DFT results

Q: What does r2SCAN+rVV10 with HSE06 band edges give for MgSe2(100)/LiF(100)?
A: The valence band offset (film relative to the substrate) is 5.20 eV and the conduction band offset (film relative to the substrate) is -3.99 eV.

Task: estimate the r2SCAN+rVV10 with HSE06 band edges result for MgAl2Se4(0001)/WSe2(0001).
Answer: valence band offset (film relative to the substrate) -0.253 eV and conduction band offset (film relative to the substrate) 0.290 eV